First-principles data

Formula, Symmetry, Functional, Result
antiferrodistortive strontium titanate, -, "r²SCAN for the defects, against the other code's G0W0 band edges", p-type doping limit above G0W0's valence-band top 1.21 eV; n-type doping limit below G0W0's conduction-band bottom -1.10 eV
potassium tin oxide K2Sn2O3, I213, "r²SCAN for the defects, against the other code's G0W0 band edges", p-type doping limit above G0W0's valence-band top -0.37 eV; n-type doping limit below G0W0's conduction-band bottom 0.16 eV
Tl3VO4, P63, "r²SCAN+rVV10 for the defects, against the other code's G0W0 band edges", p-type doping limit above G0W0's valence-band top 1.10 eV; n-type doping limit below G0W0's conduction-band bottom 0.36 eV
Sc2TiO5, Cmcm, "r²SCAN for the defects, against the other code's G0W0 band edges", p-type doping limit above G0W0's valence-band top 2.76 eV; n-type doping limit below G0W0's conduction-band bottom 0.74 eV
scandium indium oxide Sc3InO6, Ia-3, "r²SCAN for the defects, against the other code's G0W0 band edges", p-type doping limit above G0W0's valence-band top 1.23 eV; n-type doping limit below G0W0's conduction-band bottom 0.29 eV
cubic boron arsenide, F-43m, "r²SCAN for the defects, against the other code's G0W0 band edges", p-type doping limit above G0W0's valence-band top -0.51 eV; n-type doping limit below G0W0's conduction-band bottom -0.42 eV
LiSb3O8, P21/c, "r²SCAN for the defects, against the other code's G0W0 band edges", p-type doping limit above G0W0's valence-band top 2.08 eV; n-type doping limit below G0W0's conduction-band bottom -1.13 eV
As2O5, C2/c, "r²SCAN for the defects, against the other code's G0W0 band edges", p-type doping limit above G0W0's valence-band top 2.14 eV; n-type doping limit below G0W0's conduction-band bottom -0.52 eV
AgInSi2O6, C2/c, "r²SCAN for the defects, against the other code's G0W0 band edges", p-type doping limit above G0W0's valence-band top 0.94 eV; n-type doping limit below G0W0's conduction-band bottom 2.08 eV
potassium dysprosium scandium oxide K3DySc2O6, P63/mcm, "r²SCAN for the defects, against the other code's G0W0 band edges", p-type doping limit above G0W0's valence-band top 1.05 eV; n-type doping limit below G0W0's conduction-band bottom 1.82 eV
Ca2OSe, Pmmn, "r²SCAN for the defects, against the other code's G0W0 band edges", p-type doping limit above G0W0's valence-band top 0.33 eV; n-type doping limit below G0W0's conduction-band bottom -0.54 eV
InGa2O3N, R3m, "r²SCAN for the defects, against the other code's G0W0 band edges", p-type doping limit above G0W0's valence-band top 3.02 eV; n-type doping limit below G0W0's conduction-band bottom -0.98 eV
yttrium bismuth oxide Y3BiO6, Ia-3, "r²SCAN for the defects, against the other code's G0W0 band edges", p-type doping limit above G0W0's valence-band top 0.79 eV; n-type doping limit below G0W0's conduction-band bottom 1.72 eV
silver gold aluminum oxide AgAu2Al3O6, C2/m, "r²SCAN for the defects, against the other code's G0W0 band edges", p-type doping limit above G0W0's valence-band top -2.00 eV; n-type doping limit below G0W0's conduction-band bottom 1.03 eV
(CH4)(S8), P4/n, "r²SCAN+rVV10 for the defects, against the other code's G0W0 band edges", p-type doping limit above G0W0's valence-band top 0.59 eV
CdSb2O6, P321, "r²SCAN+rVV10 for the defects, against the other code's G0W0 band edges", p-type doping limit above G0W0's valence-band top 2.23 eV; n-type doping limit below G0W0's conduction-band bottom -1.42 eV
magnesium tin oxide MgSn3O7, P-1, "r²SCAN for the defects, against the other code's G0W0 band edges", p-type doping limit above G0W0's valence-band top 2.28 eV; n-type doping limit below G0W0's conduction-band bottom -0.58 eV
calcium peroxide, C2/c, "r²SCAN+rVV10 for the defects, against the other code's G0W0 band edges", p-type doping limit above G0W0's valence-band top 0.10 eV
GeSi9, R3m, "r²SCAN for the defects, against the other code's G0W0 band edges", p-type doping limit above G0W0's valence-band top -1.00 eV; n-type doping limit below G0W0's conduction-band bottom -1.72 eV
zinc tin fluoride ZnSnF4, C2/c, "r²SCAN for the defects, against the other code's G0W0 band edges", p-type doping limit above G0W0's valence-band top 2.89 eV; n-type doping limit below G0W0's conduction-band bottom 1.72 eV
lutetium scandium aluminum oxide LuScAl2O6, P21/m, "r²SCAN for the defects, against the other code's G0W0 band edges", p-type doping limit above G0W0's valence-band top 1.44 eV; n-type doping limit below G0W0's conduction-band bottom 1.89 eV